formula	case	functional	remark	average bond distance in metal layer 1 counting inward from the surface (mean of top and bottom) [Å]	average bond distance in metal layer 2 counting inward from the surface (mean of top and bottom) [Å]	average bond distance in metal layer 3 counting inward from the surface (mean of top and bottom) [Å]
free-standing HfO$_{2}$ slab (parent phase: monoclinic P21/c, orientation: ($\bar{1}$11), cation layers: 5)	ε$_{xx}$ = ε$_{yy}$ = -3%, clean slab	r2SCAN+rVV10	not checked against measurements	2.089	2.102	2.101